Computed values

amorphous Ga-Zn oxide (Ga:Zn = 5:1), O atom (neighbours Ga at 1.82 Å (which has 4 O), Ga at 1.87 Å (4 O), Zn at 1.93 Å (4 O); 3.18 Å from the defect) at an O vacancy holding two H (charge 0; as two H on metals; the missing O was bonded to 3 Ga; nearest metals Ga at 1.6 Å, Ga at 2.0 Å, Ga at 2.1 Å, Ga at 3.5 Å and Ga at 3.5 Å) / HSE06 on r2SCAN geometries (remark: such values missed their lab check; a learned potential made the glass) / C_Q(¹⁷O): 6.10 MHz / quadrupolar asymmetry: 0.33
4H-SiC, (Ti_Si–v_C) defect complex, 4H polytype, charge +1, spin 1/2, on the hexagonal site of C and the quasi-cubic site of Si, about Cs symmetry, nucleus: Ti with 3 C at 2.00 to 2.13 Å, part of the defect and with the most spin / r2SCAN on HSE06 geometries (remark: not checked against measurements) / nuclear quadrupole coupling constant C_Q of ⁴⁷Ti: 12.1 MHz